Simulation summary

* V6CoSi in Pm-3, no. 200, (100) surface plane, without spin polarization: r2SCAN surface formation energy 2.74 J/m2
* V4Si4O13 in P-1, no. 2: r2SCAN+U total magnetic moment per atom 0.00 μ_B/atom